r²SCAN run on Zr2MoSi2 in P4/mbm, neutral Si vacancy, 30-atom cell finished: average nearest-neighbor outward relaxation at the defect site = -0.024 angstrom, largest host-atom relaxation distance = 0.081 angstrom